Calculated properties

Q: What does TASK on r2SCAN+rVV10 geometries give for 2H-WSe2:P (P63/mmc, [P] = 3.2×10²⁰ cm⁻³, 1% of Se sites) (bulk layered crystal, periodic array of neutral dopants, at the undoped r2SCAN+rVV10 lattice, no spin-orbit coupling) (remark: not checked against measurements)?
A: The band-unfolding weight on the Fermi surface is 65 %, the phosphorus admixture in the band at the Fermi energy is 7.2 % and the projected weight of the undoped band on the atom to be replaced, at the Fermi surface is 0.3 %.

Q: What does LAK on r2SCAN geometries give for bulk Si (Fd-3m) containing Be_Si defects at a site fraction of 0.781% (3.9×10²⁰ cm⁻³) (periodic array of neutral dopants, at the undoped r2SCAN lattice, no spin-orbit coupling) (remark: not checked against measurements)?
A: The band-unfolding weight on the Fermi surface is 57 %, the beryllium admixture in the band at the Fermi energy is 7.8 % and the projected weight of the undoped band on the atom to be replaced, at the Fermi surface is 0.8 %.